First-principles data

| Formula | Space group | System | Functional | Density of states within about 0.4 eV of the Fermi energy [states/eV per atom] | Strain energy [meV per atom] | Uniaxial stress σ (positive in tension) [GPa] |
|---|---|---|---|---|---|---|
| trigonal NbW2Mo3C6 | P3m1 | uniaxially strained by +4.5% along [11-20] | r²SCAN | 0.270 | 29.98 | 20.19 |